Computed values

Calculations on the gas-phase reaction CoF3 → CoF2 + F with PBE0-D3(BJ) yield a Co-F distance to the leaving ligand in the reactant of 1.716 Å, a total Wiberg-Mayer bond order to the leaving ligand of 0.64, a relaxed force constant of the bond that breaks of 449 N/m, a Bader charge on the leaving ligand in the reactant of -0.61 e and an electronic dissociation energy to unrelaxed fragments of 358 kJ/mol.